Relaxed structures from a DFT study of interstitial Co at the 90° Shockley partial in Ge (Fd-3m)

They can include metastable forms and reference structures, such as a clean host or a free molecule. Learned potentials proposed many of the starting structures, and made any amorphous part.

The defect in the dipole's cell (CoGe576, charge -1), relaxed in r2SCAN:
577
Lattice="19.6782 -19.7375 0.0104 21.9969 19.7375 -0.0297 0 0 16.0607" pbc="T T T"
Ge 20.503 -16.858 0.02
Ge 22.783 -16.023 0.016
Ge 15.735 -13.565 0.017
Ge 22.691 -13.567 0.01
Ge 18.053 -12.737 0.017
Ge 24.968 -12.705 0.006
Ge 11.01 -10.308 0.02
Ge 18.023 -10.27 0.011
Ge 24.935 -10.267 0
Ge 20.345 -9.45 0.008
Ge 20.377 -6.987 0.007
Ge 29.534 -6.255 -0.005
Ge 15.732 -6.159 0.002
Ge 22.701 -6.162 0.002
Ge 8.612 -6.148 0.011
Ge 29.58 -3.839 0.003
Ge 8.527 -3.671 0
Ge 15.835 -3.689 0.002
Ge 22.813 -3.701 0.004
Ge 3.825 -2.88 0.024
Ge 18.208 -2.878 0.001
Ge 25.143 -2.874 -0.007
Ge 18.524 -0.425 0.009
Ge 38.253 -0.428 0.005
Ge 1.13 0.414 0.042
Ge 20.86 0.416 -0.007
Ge 35.903 0.375 -0.01
Ge 35.513 2.832 0.01
Ge 7.674 2.916 -0.004
Ge 21.159 2.869 0.002
Ge 14.359 3.019 0.015
Ge 23.51 3.696 0.005
Ge 37.82 3.705 -0.001
Ge 16.662 3.767 0.001
Ge 30.673 6.026 0.021
Ge 16.722 6.203 0
Ge 23.615 6.159 0
Ge 33.006 6.921 -0.003
Ge 19.027 7.01 -0.003
Ge 25.96 6.964 0.006
Ge 25.985 9.435 0
Ge 19.045 9.458 -0.002
Ge 28.32 10.249 0.012
Ge 14.454 10.253 0.004
Ge 21.349 10.284 -0.008
Ge 14.428 12.688 0.014
Ge 21.31 12.742 -0.01
Ge 28.29 12.73 -0.003
Ge 16.706 13.533 -0.014
Ge 23.616 13.564 -0.009
Ge 23.517 16.025 -0.009
Ge 18.88 16.85 -0.014
Ge 31.582 -0.619 0.126
Ge 3.496 -0.415 0.088
Ge 7.951 0.447 0.074
Ge 30.668 3.502 0.055
Ge 13.923 0.642 0.275
Ge 11.605 0.649 1.306
Ge 11.044 3.002 1.841
Ge 12.197 -6.086 1.944
Ge 12.234 -3.58 1.876
Ge 34.662 -0.518 1.927
Ge 24.334 0.398 1.948
Ge 8.715 7.064 1.936
Ge 17.044 -16.849 2.029
Ge 19.339 -16.014 2.028
Ge 19.237 -13.556 2.022
Ge 26.124 -13.53 1.999
Ge 14.511 -12.792 2.025
Ge 21.539 -12.732 2.016
Ge 14.506 -10.297 2.013
Ge 21.504 -10.274 2.012
Ge 28.37 -10.253 1.978
Ge 16.844 -9.461 2.021
Ge 30.685 -9.506 1.999
Ge 9.841 -9.444 2.026
Ge 23.806 -9.44 2.01
Ge 30.638 -7.09 2.003
Ge 16.877 -6.982 2.022
Ge 23.834 -6.989 2.009
Ge 9.844 -6.933 2.013
Ge 19.222 -6.168 2.016
Ge 26.142 -6.171 1.998
Ge 32.961 -3.941 1.965
Ge 5.032 -3.692 2.036
Ge 19.33 -3.701 2.02
Ge 26.247 -3.72 1.996
Ge 21.68 -2.875 2.008
Ge 28.56 -2.926 2.016
Ge 35.199 -2.912 1.98
Ge 7.354 -2.829 2.045
Ge 14.678 -2.817 1.987
Co 32.718 -1.68 1.982
Ge 28.938 -0.48 2.024
Ge 21.963 -0.419 1.999
Ge 17.491 0.423 2.038
Ge 39.36 0.423 2
Ge 4.265 2.885 2.017
Ge 17.721 2.881 2.013
Ge 24.67 2.851 1.998
Ge 34.188 3.529 2.018
Ge 27.074 3.624 1.996
Ge 20.044 3.705 2.009
Ge 6.51 3.766 1.982
Ge 13.273 3.899 1.995
Ge 34.172 6.048 2.005
Ge 27.138 6.108 2
Ge 20.148 6.163 2.004
Ge 13.299 6.304 2.006
Ge 29.506 6.892 2.031
Ge 15.608 7.039 2.007
Ge 22.469 6.993 2.004
Ge 29.514 9.404 2.012
Ge 15.608 9.468 2.012
Ge 22.5 9.456 2.002
Ge 17.9 10.289 2.002
Ge 24.823 10.276 2.002
Ge 17.856 12.734 1.999
Ge 24.793 12.744 2.001
Ge 20.145 13.563 1.997
Ge 27.115 13.576 2.003
Ge 20.038 16.014 1.99
Ge 22.321 16.85 1.994
Ge 22.01 19.312 2.006
Ge 32.94 -6.346 2.072
Ge 15.178 -0.386 2.083
Ge 4.671 0.433 2.094
Ge 31.788 2.602 2.11
Ge 7.085 -0.357 2.2
Ge 31.321 0.127 2.596
Ge 11.743 -0.358 3.61
Ge 11.13 -2.767 3.91
Ge 27.673 0.357 3.944
Ge 35.847 0.383 3.906
Ge 9.889 3.854 3.862
Ge 9.874 6.277 3.92
Ge 20.515 -16.848 4.036
Ge 22.794 -16.007 4.034
Ge 15.74 -13.572 4.028
Ge 22.696 -13.555 4.025
Ge 18.057 -12.742 4.028
Ge 24.983 -12.721 4.016
Ge 11.007 -10.311 4.03
Ge 18.027 -10.277 4.023
Ge 24.948 -10.274 4.013
Ge 20.347 -9.456 4.02
Ge 13.335 -9.432 4.011
Ge 27.241 -9.446 3.994
Ge 20.379 -6.995 4.018
Ge 27.25 -7.013 4.005
Ge 13.35 -6.927 3.987
Ge 22.697 -6.164 4.014
Ge 29.558 -6.249 4.013
Ge 8.682 -6.06 4.031
Ge 15.713 -6.132 4.027
Ge 29.647 -3.833 3.997
Ge 36.281 -3.751 4.018
Ge 22.807 -3.708 4.01
Ge 15.788 -3.65 4.034
Ge 8.67 -3.538 4.024
Ge 3.797 -2.888 4.032
Ge 18.183 -2.864 4.028
Ge 25.131 -2.888 4
Ge 3.474 -0.423 4.04
Ge 25.354 -0.431 3.988
Ge 38.226 -0.424 3.984
Ge 1.145 0.425 4.018
Ge 20.863 0.416 4.036
Ge 28.184 2.785 4.042
Ge 35.514 2.844 4.005
Ge 14.296 2.908 3.979
Ge 21.168 2.87 4.013
Ge 7.624 3.015 4.015
Ge 16.608 3.712 4.014
Ge 23.52 3.695 4.001
Ge 37.826 3.701 4.003
Ge 16.7 6.167 4.012
Ge 23.626 6.163 4.005
Ge 33.001 6.916 4.015
Ge 19.01 6.986 4.008
Ge 25.973 6.973 3.999
Ge 12.162 7.07 4.011
Ge 19.035 9.439 4.004
Ge 12.151 9.488 4.017
Ge 26.004 9.453 4.003
Ge 14.461 10.253 4.025
Ge 21.339 10.272 4.008
Ge 28.345 10.283 4.008
Ge 21.301 12.73 4.004
Ge 28.339 12.783 4.003
Ge 16.712 13.544 4.012
Ge 23.605 13.553 4.004
Ge 23.498 16.012 3.999
Ge 18.87 16.854 3.988
Ge 31.823 -2.736 4.079
Ge 18.495 -0.411 4.087
Ge 14.037 0.445 4.063
Ge 30.647 3.507 4.112
Ge 30.659 6.03 4.066
Ge 14.445 12.679 4.068
Ge 8.054 0.627 4.302
Ge 31.115 -0.543 4.994
Ge 10.362 0.639 5.344
Ge 28.806 -0.616 5.86
Ge 10.925 2.981 5.87
Ge 17.03 -16.86 6.044
Ge 19.329 -16.024 6.045
Ge 19.23 -13.564 6.039
Ge 26.127 -13.508 6.038
Ge 14.56 -12.733 6.034
Ge 21.534 -12.739 6.035
Ge 14.531 -10.258 6.018
Ge 21.496 -10.283 6.03
Ge 28.389 -10.251 5.995
Ge 23.799 -9.455 6.02
Ge 9.838 -9.448 6.038
Ge 16.863 -9.443 6.028
Ge 30.687 -9.45 6.029
Ge 16.892 -6.975 6.024
Ge 23.817 -7.008 6.022
Ge 30.683 -7.027 6.031
Ge 9.842 -6.942 6.036
Ge 19.233 -6.165 6.024
Ge 26.121 -6.201 6.013
Ge 12.191 -6.093 6.011
Ge 26.194 -3.768 6.011
Ge 32.928 -3.771 6.017
Ge 5.015 -3.714 6.027
Ge 19.343 -3.704 6.023
Ge 12.22 -3.589 5.986
Ge 28.497 -3.02 5.988
Ge 21.69 -2.874 6.018
Ge 35.166 -2.904 6.028
Ge 7.317 -2.825 6.02
Ge 21.976 -0.421 6.033
Ge 34.913 -0.436 5.983
Ge 24.307 0.421 6.011
Ge 39.385 0.415 5.982
Ge 4.274 2.9 6.03
Ge 17.708 2.873 6.025
Ge 24.639 2.872 6.02
Ge 13.235 3.742 5.996
Ge 20.04 3.698 6.017
Ge 27.015 3.678 6.014
Ge 34.331 3.685 6.039
Ge 6.524 3.794 6.043
Ge 27.115 6.148 6.02
Ge 13.27 6.187 6.002
Ge 20.146 6.16 6.016
Ge 34.238 6.154 6.023
Ge 29.475 6.941 6.035
Ge 15.576 6.992 6.019
Ge 22.471 6.982 6.013
Ge 8.736 7.052 5.953
Ge 15.593 9.433 6.028
Ge 22.5 9.445 6.012
Ge 29.502 9.435 6.022
Ge 17.894 10.254 6.011
Ge 24.823 10.262 6.012
Ge 17.862 12.699 6.006
Ge 24.788 12.729 6.008
Ge 20.144 13.559 6.01
Ge 27.107 13.556 6.008
Ge 20.041 16.017 5.998
Ge 22.329 16.852 6.005
Ge 22.06 19.322 6.006
Ge 32.965 -6.206 6.053
Ge 14.632 -2.816 6.068
Ge 6.807 -0.386 6.128
Ge 4.505 0.432 6.07
Ge 17.319 0.429 6.097
Ge 14.894 -0.347 6.204
Ge 32.008 2.822 6.152
Ge 32.662 0.437 6.53
Ge 10.228 -0.391 7.623
Ge 10.85 -2.804 7.917
Ge 27.845 0.366 7.912
Ge 9.891 3.842 7.91
Ge 22.794 -16.015 8.047
Ge 15.739 -13.563 8.047
Ge 22.702 -13.557 8.041
Ge 18.057 -12.735 8.048
Ge 24.979 -12.689 8.037
Ge 18.024 -10.268 8.042
Ge 24.952 -10.247 8.031
Ge 13.345 -9.453 8.027
Ge 20.346 -9.448 8.038
Ge 27.253 -9.426 8.004
Ge 13.377 -6.965 8.003
Ge 20.375 -6.986 8.037
Ge 27.274 -6.986 8.018
Ge 15.731 -6.158 8.033
Ge 22.698 -6.161 8.031
Ge 29.582 -6.178 8.035
Ge 8.61 -6.146 8.04
Ge 36.327 -3.788 8
Ge 8.526 -3.67 8.03
Ge 15.834 -3.688 8.034
Ge 22.806 -3.7 8.031
Ge 29.62 -3.731 8.039
Ge 3.827 -2.881 8.05
Ge 18.207 -2.877 8.031
Ge 25.137 -2.877 8.017
Ge 18.522 -0.424 8.042
Ge 25.459 -0.425 7.983
Ge 38.348 -0.43 8.011
Ge 20.857 0.418 8.025
Ge 36.039 0.375 7.97
Ge 28.195 2.823 7.998
Ge 35.531 2.819 8.047
Ge 7.675 2.917 8.026
Ge 21.155 2.871 8.031
Ge 14.361 3.017 8.044
Ge 23.504 3.699 8.03
Ge 37.833 3.707 8.035
Ge 16.664 3.764 8.03
Ge 30.646 6.093 8.043
Ge 16.724 6.201 8.027
Ge 23.612 6.161 8.029
Ge 9.867 6.265 7.962
Ge 32.998 6.937 8.025
Ge 12.166 7.04 8.002
Ge 19.029 7.008 8.024
Ge 25.956 6.968 8.032
Ge 25.983 9.439 8.028
Ge 12.16 9.462 8.005
Ge 19.047 9.457 8.023
Ge 14.456 10.271 8.027
Ge 21.352 10.281 8.02
Ge 28.318 10.253 8.033
Ge 14.426 12.709 8.045
Ge 21.313 12.739 8.017
Ge 28.289 12.733 8.023
Ge 16.719 13.516 8.007
Ge 23.619 13.562 8.018
Ge 23.519 16.022 8.013
Ge 18.898 16.839 8.013
Ge 20.515 -16.853 8.052
Ge 11.007 -10.296 8.051
Ge 31.935 -2.96 8.108
Ge 3.512 -0.415 8.119
Ge 1.157 0.418 8.075
Ge 7.948 0.448 8.105
Ge 30.616 3.596 8.068
Ge 13.925 0.64 8.306
Ge 32.513 -0.636 8.746
Ge 11.605 0.648 9.336
Ge 34.804 -0.628 9.813
Ge 12.234 -3.577 9.906
Ge 11.045 3.001 9.87
Ge 26.127 -13.528 10.029
Ge 21.542 -12.73 10.046
Ge 14.502 -10.299 10.043
Ge 21.506 -10.272 10.041
Ge 28.377 -10.248 10.007
Ge 30.69 -9.494 10.021
Ge 23.808 -9.437 10.04
Ge 30.681 -7.076 10.023
Ge 23.835 -6.985 10.037
Ge 9.843 -6.926 10.044
Ge 19.219 -6.169 10.047
Ge 26.144 -6.166 10.026
Ge 12.197 -6.082 9.975
Ge 26.234 -3.713 10.028
Ge 35.228 -3.023 10.029
Ge 21.677 -2.874 10.038
Ge 14.679 -2.815 10.019
Ge 21.956 -0.417 10.037
Ge 28.767 -0.448 9.998
Ge 24.321 0.409 10.002
Ge 39.395 0.425 10.028
Ge 4.267 2.885 10.049
Ge 17.723 2.883 10.044
Ge 24.656 2.861 10.032
Ge 34.172 3.526 10.037
Ge 27.051 3.647 10.036
Ge 20.046 3.706 10.043
Ge 6.511 3.767 10.012
Ge 13.275 3.897 10.024
Ge 34.16 6.05 10.028
Ge 27.128 6.128 10.035
Ge 20.148 6.165 10.036
Ge 13.302 6.302 10.032
Ge 15.61 7.038 10.03
Ge 22.47 6.992 10.037
Ge 8.718 7.067 9.964
Ge 29.505 9.429 10.044
Ge 15.612 9.465 10.03
Ge 22.499 9.456 10.034
Ge 17.905 10.282 10.03
Ge 24.823 10.276 10.035
Ge 17.865 12.726 10.027
Ge 24.792 12.744 10.033
Ge 20.153 13.556 10.027
Ge 27.115 13.573 10.035
Ge 20.057 16.006 10.017
Ge 22.334 16.846 10.022
Ge 22.034 19.31 10.036
Ge 17.057 -16.851 10.058
Ge 19.348 -16.013 10.059
Ge 19.24 -13.556 10.051
Ge 14.506 -12.796 10.053
Ge 16.841 -9.463 10.051
Ge 9.838 -9.435 10.058
Ge 16.875 -6.983 10.053
Ge 32.971 -6.287 10.098
Ge 32.963 -3.868 10.108
Ge 5.03 -3.694 10.066
Ge 19.328 -3.701 10.05
Ge 28.546 -2.912 10.056
Ge 7.353 -2.829 10.075
Ge 15.18 -0.384 10.117
Ge 4.671 0.432 10.131
Ge 17.494 0.425 10.072
Ge 31.701 2.77 10.133
Ge 29.489 6.929 10.066
Ge 7.085 -0.358 10.233
Ge 31.058 0.367 10.376
Ge 11.741 -0.357 11.64
Ge 11.129 -2.766 11.941
Ge 35.815 0.357 11.886
Ge 9.889 3.851 11.891
Ge 9.874 6.274 11.947
Ge 24.978 -12.729 12.046
Ge 24.939 -10.285 12.043
Ge 20.344 -9.459 12.049
Ge 27.231 -9.464 12.022
Ge 13.335 -9.429 12.041
Ge 20.377 -6.997 12.047
Ge 27.232 -7.036 12.032
Ge 13.351 -6.924 12.017
Ge 29.541 -6.302 12.025
Ge 22.696 -6.164 12.043
Ge 29.572 -3.896 12.039
Ge 22.802 -3.706 12.041
Ge 25.123 -2.882 12.034
Ge 25.368 -0.426 12.036
Ge 38.209 -0.432 11.975
Ge 27.697 0.358 12.026
Ge 35.495 2.826 12.017
Ge 14.296 2.909 12.01
Ge 21.17 2.872 12.049
Ge 7.624 3.013 12.046
Ge 16.608 3.715 12.045
Ge 23.521 3.696 12.046
Ge 37.815 3.686 12.022
Ge 16.699 6.17 12.041
Ge 23.626 6.164 12.042
Ge 33 6.925 12.045
Ge 19.01 6.988 12.042
Ge 25.972 6.975 12.043
Ge 12.162 7.067 12.037
Ge 19.034 9.441 12.038
Ge 12.154 9.483 12.037
Ge 26.003 9.455 12.04
Ge 14.469 10.235 12.047
Ge 21.339 10.272 12.042
Ge 21.3 12.73 12.04
Ge 28.337 12.784 12.04
Ge 16.719 13.521 12.046
Ge 23.605 13.553 12.039
Ge 23.499 16.011 12.034
Ge 18.908 16.849 12.023
Ge 20.513 -16.853 12.069
Ge 22.792 -16.012 12.066
Ge 15.732 -13.583 12.054
Ge 22.692 -13.561 12.055
Ge 18.051 -12.749 12.055
Ge 11.007 -10.304 12.059
Ge 18.023 -10.282 12.052
Ge 8.681 -6.059 12.064
Ge 15.714 -6.13 12.058
Ge 36.343 -3.776 12.056
Ge 15.79 -3.648 12.066
Ge 8.668 -3.537 12.056
Ge 31.808 -2.999 12.108
Ge 3.798 -2.89 12.065
Ge 18.185 -2.862 12.061
Ge 3.468 -0.426 12.079
Ge 18.5 -0.408 12.123
Ge 1.135 0.42 12.063
Ge 14.035 0.447 12.094
Ge 20.872 0.417 12.08
Ge 28.168 2.802 12.075
Ge 30.643 6.085 12.103
Ge 28.343 10.286 12.05
Ge 14.451 12.653 12.069
Ge 30.604 3.588 12.166
Ge 8.053 0.625 12.335
Ge 31.266 -0.643 12.616
Ge 10.362 0.639 13.376
Ge 29.001 -0.65 13.834
Ge 10.924 2.981 13.901
Ge 14.53 -10.262 14.046
Ge 28.382 -10.265 14.023
Ge 23.794 -9.458 14.049
Ge 26.118 -6.199 14.039
Ge 12.191 -6.093 14.042
Ge 32.964 -3.867 14.047
Ge 26.188 -3.759 14.042
Ge 12.22 -3.59 14.017
Ge 28.497 -3.03 14.033
Ge 35.172 -2.924 14.03
Ge 34.93 -0.462 13.986
Ge 39.312 0.404 14.022
Ge 13.234 3.743 14.027
Ge 34.236 6.144 14.046
Ge 13.268 6.189 14.032
Ge 20.144 6.162 14.05
Ge 8.732 7.042 13.981
Ge 22.47 6.983 14.049
Ge 22.498 9.446 14.047
Ge 17.892 10.256 14.049
Ge 24.822 10.263 14.048
Ge 17.859 12.701 14.049
Ge 24.787 12.73 14.043
Ge 20.141 13.562 14.046
Ge 27.106 13.556 14.045
Ge 20.05 16.021 14.043
Ge 22.334 16.854 14.044
Ge 22.014 19.318 14.041
Ge 17.013 -16.865 14.072
Ge 19.317 -16.032 14.072
Ge 19.223 -13.57 14.068
Ge 26.123 -13.515 14.068
Ge 14.556 -12.74 14.06
Ge 21.527 -12.745 14.064
Ge 21.492 -10.286 14.06
Ge 9.839 -9.451 14.072
Ge 30.683 -9.471 14.05
Ge 16.862 -9.445 14.058
Ge 30.669 -7.054 14.053
Ge 16.893 -6.976 14.053
Ge 23.815 -7.009 14.05
Ge 9.843 -6.944 14.067
Ge 32.97 -6.28 14.069
Ge 19.235 -6.165 14.055
Ge 5.013 -3.714 14.062
Ge 19.346 -3.703 14.054
Ge 21.694 -2.873 14.054
Ge 7.315 -2.826 14.053
Ge 14.632 -2.815 14.099
Ge 22.001 -0.421 14.074
Ge 4.502 0.429 14.104
Ge 17.317 0.431 14.129
Ge 24.345 0.411 14.074
Ge 32 2.789 14.115
Ge 4.271 2.896 14.062
Ge 17.707 2.876 14.057
Ge 24.65 2.865 14.062
Ge 20.04 3.699 14.052
Ge 27.029 3.668 14.072
Ge 34.314 3.672 14.054
Ge 6.521 3.789 14.073
Ge 27.121 6.14 14.06
Ge 29.48 6.937 14.097
Ge 15.575 6.99 14.052
Ge 15.594 9.43 14.058
Ge 29.503 9.432 14.067
Ge 6.804 -0.387 14.162
Ge 14.892 -0.346 14.234
Ge 32.671 0.398 14.26
Ge 10.229 -0.391 15.654
Ge 10.85 -2.805 15.948
Ge 28.013 0.308 15.944
Ge 9.89 3.841 15.942
Ge 27.232 -9.459 16.031
Ge 13.378 -6.969 16.032
Ge 27.235 -7.029 16.046
Ge 36.3 -3.764 16.033
Ge 31.849 -3.023 16.011
Ge 25.555 -0.435 16.027
Ge 28.241 2.781 16.032
Ge 9.865 6.263 15.993
Ge 12.163 7.038 16.034
Ge 12.154 9.459 16.037
Ge 13.346 -9.458 16.057
